Simulation summary

Calculations on neutral Sn on the Te site (Sn<sub>Te</sub>) (site 4 of 5) in Zr<sub>4</sub>SnSe<sub>5</sub>Te<sub>5</sub> [P3m1, #156] (45-atom supercell) with HISS yield a density of states within about 0.4 eV of the Fermi energy of 0.190 states/eV per atom.
With AK13, we obtain for a neutral Co-on-Se antisite in CoPSe [P213] (48-atom cell) a net spin magnetisation per cell of 0.999 μ_B and a maximum atom-resolved spin moment of 1.769 μ_B.
With HISS+SOC, we obtain for the (100) surface plane of YNi<sub>4</sub>Sb<sub>2</sub> [P4<sub>2</sub>/mnm, #136] (t<sub>film</sub> = 11.1 Å) (remark: doubtful: the cells may differ in a second way, such as a distortion that only some of them made, so their differences needn't come from the stated change) a density of states within about 0.2 eV of the Fermi energy of 0.411 states/eV per atom.
With HSE06, we obtain for a neutral Sr-site vacancy (V<sub>Sr</sub>) (site 1 of 3) in ordered Sr<sub>0.75</sub>Ca<sub>0.25</sub>Ag [P4/mmm, #123] (relative to the pure elements, supercell of 32 atoms) (remark: doubtful: it includes the strain energy of another functional's geometry) a defect formation energy of 1.17 eV.
Calculations on CrOF<sub>3</sub> [P4<sub>1</sub>, #76] with r2SCAN yield a maximum atom-resolved spin moment of 0.928 μ_B.
Calculations on Zn substituting for Ni (4-fold site) in AuNi5Te8 [I-4m2] (1 in 10) with SevenNet-0 (machine-learned potential) yield a ΔE<sub>sub</sub> of -0.39 eV.
With HSE12s, we obtain for ordered Hf<sub>0.5</sub>Zr<sub>0.5</sub>CoNiIn [P-4m2, #115] a density of states within about 0.4 eV of the Fermi energy of 0.258 states/eV per atom, a spin polarization around the Fermi energy of -29.19 % and a maximum atom-resolved spin moment of 1.979 μ_B.
Calculations on Cu incorporated on the Ni sublattice (Cu<sub>Ni</sub>) (site 4 of 4) in TiMoNi<sub>4</sub>Si<sub>9</sub> [Cm, #8] (1/12 substitution) with r²SCAN+rVV10 yield a ΔE<sub>sub</sub> of 1.92 eV.
Calculations on Mg<sub>4</sub>YAg [Pmma, #51] with PET-MAD-S 1.6 (machine-learned potential) yield a formation energy from the elements of -0.14 eV atom⁻¹.
With PET-MAD-S 1.6 (machine-learned potential), we obtain for Y9Zn2Ga [Cmmm] a v<sub>t</sub> (polycrystal) of 2.364 km/s and a θ<sub>D</sub>^el of 256.9 K.
Calculations on the (110) surface plane of Mg<sub>2</sub>AuAg [Fm-3m, #225] (t<sub>film</sub> = 9.2 Å) with PBEsol yield a density of states within about 0.2 eV of the Fermi energy of 0.346 states/eV per atom.
With HSE06, we obtain for Fe on a lattice site (Fe<sub>Cu</sub>) (site 1 of 2) in Cu [C2/m, #12] (1/27 substitution) (remark: doubtful: it includes the strain energy of another functional's geometry) a ΔE<sub>sub</sub> of 0.59 eV.